Calculated properties

Formula	Case	Method	Remark	Core-level Cu 2p3/2 binding energy (from the Fermi level, calibrated to one measured line) [eV]	Core-level Cu 2p3/2 binding-energy shift (relative to the substrate's own line) [eV]
bare Cu(111)	surface Cu atom (bonded to 9 Cu, and to Ti of the adsorbate; level with the adsorbate-free surface's top heavy atom; Cu-Cu 2.48 to 2.56 Å, Cu-adsorbate Ti 3.09 Å; one of 2 alike) beside the adsorbed product of the step Ti(NMe2)3* → Ti(NMe2)2* + NMe2* (earlier: Ti(NMe2)4 dissociates at its bond to NMe2), coverage 1.14 per nm²	RPBE ΔSCF on r²SCAN+rVV10 geometries	its lab check passed, but had no case like this; the product may have lower forms	932.55	-0.26